crystal, space group, system, theory, result
Cd₃Ga₂O₈Sn, "Cm, monoclinic", -, MACE-MPA-0 (machine-learned potential), formation energy -1.6 eV/atom
Al₅As₄P, "I-4, tetragonal", -, SevenNet-0 (machine-learned potential), bulk modulus 75 GPa
ScAlN2, P4/mmm, "(110) surface, 8.6 Å film", HSEsol, calculated smallest direct gap 2.552 eV
CsF₂N₂Re(001) surface, "C2/c, monoclinic", film thickness 12.2 Å, PBEsol, mean distance to the nearest neighbour 1.989 Å; distance between the film's outermost nuclei 11.53 Å; shortest distance between two atoms 1.713 Å